DFT results

According to HSE06, TiW2MoSi8 [No. 47] has a density of states within about 0.4 eV of the Fermi level of 0.192 states/eV per atom.
According to rMS-RPBEl, TiIrZnCu [No. 216] has a density of states within about 0.2 eV of the Fermi level of 0.825 states/eV per atom and a mean Fermi velocity of 3.637 10⁵ m/s.
At the PET-OMat-S (machine-learned potential) level, Nb6Mn4CoPd [No. 139] shows a volume of 15.0 Å³/atom.
According to LDA, K3TlF4 [Pm-3m] has an energy of formation of -2.62 eV/atom.
According to PET-OMat-S (machine-learned potential), Nb2InC MAX phase [P63/mmc] has a volume of 16.1 Å³/atom.
According to r²SCAN, Ta4Mo [No. 166] (+0.75% axial strain in the [11-20] direction) has a lattice constant a of 4.617 Å, a lattice constant c of 14.16 Å, a density of 15.54 g/cm³, a mean distance to the nearest neighbour of 2.768 Å, a shortest distance from Ta to its first shell of neighbours of 2.744 Å and a longest distance from Ta to its first shell of neighbours of 3.253 Å.
At the PBEsol level, Ta2VC2Si [I4mm] shows a density of states within about 0.2 eV of the Fermi level of 0.425 states/eV per atom, a shear modulus (Hill average) of 113.7 GPa, a Young's modulus (Hill average) of 289.3 GPa, an elastic constant C11 of 427.2 GPa, an elastic constant C12 of 186.4 GPa and an elastic constant C13 of 81.79 GPa.
According to HSE06, LaCuAl [No. 44] has a density of states within about 0.4 eV of the Fermi level of 0.517 states/eV per atom.
At the rVV10 level, AlBN2 [No. 115] (-4.5% axial strain in the [100] direction) shows an energy relative to the unstrained cell of 29.88 meV/atom and a uniaxial stress, positive in tension of -26.52 GPa.
At the PBEsol level, Ag2Zn2AlGaTe6 [P1] (remark: without LO-TO splitting) shows a top optical phonon of 321 cm-1.
According to r²SCAN, K2TeBr4I2 [No. 87] (remark: without LO-TO splitting) has a top optical phonon of 176 cm-1.
According to PBEsol, Be2SnSiP4 [No. 82] ((001) in-plane biaxial strain of +3%) has a calculated band gap of 0.93 eV.